At the optB88-vdW level, a chlorine atom occupying a tellurium lattice site in tetragonal Ga₄SnSb₂Te (space group I4̄2m) (sublattice concentration 1/4) (remark: doubtful: it includes the strain energy of another functional's geometry) shows a substitution energy of -0.01 eV.